Task: estimate the r²SCAN+rVV10 result for a film of hexagonal BeO(10-10) on orthorhombic AlGaN2(010) [wurtzite (10-10)].
Answer: work of separation 0.97 J/m², shortest distance across 1.70 Å and interface dipole -0.02 eV

Q: What does r²SCAN+rVV10 with HSE06 band edges give for monoclinic Ag2ZnSiS4(010) contacted by orthorhombic PtGe2(010) (remark: this method failed a lab check: a barrier's change between two metals on one substrate)?
A: The electron barrier is 1.46 eV and the hole barrier is 1.52 eV.

Q: What does r²SCAN+rVV10 give for a film of tetragonal LaOBr(001) on cubic FeCo(110) (remark: this method missed its lab check)?
A: The static permittivity of the film's bulk crystal along the normal is 11.1 and the electronic permittivity of the film's bulk crystal along the normal is 4.27.

Q: What does r²SCAN+rVV10 give for R-3m PdCoO2(01-12) on Pm-3m ScF3(110) (remark: this method failed a lab check: work of separation)?
A: The work of separation is 0.76 J/m².

Q: What does r²SCAN+rVV10 with HSE06 band edges give for a tetragonal SnO2(101)/rhombohedral Sr3V2O8(0001) stack?
A: The valence offset (film less substrate) is 0.98 eV and the conduction offset (film less substrate) is -1.40 eV.

Task: estimate the r²SCAN+rVV10 result for Cu(111) on AlF3(10−10) (rhombohedral trifluoride structure) (remark: this method failed a lab check: a work of adhesion's change between two substrates).
Answer: work of separation 0.22 J/m², work of adhesion (at most twice the metal's surface energy) 0.22 J/m² and contact angle 152 degrees

Task: estimate the r2SCAN result for La in place of Ti at the interface of TiSi(010) on Si(110) (1.59×10¹⁴ per cm²) (remark: a lone dopant may differ; an idealized interface; this method failed its lab check).
Answer: electron barrier 0.14 eV and hole barrier 0.64 eV

Task: estimate the HSE06 result for I-42d ZnSnP2(100) on I-42d MgSiAs2(001), fit 3 (remark: not checked against measurements).
Answer: valence offset (film less substrate) 0.05 eV and conduction offset (film less substrate) 0.02 eV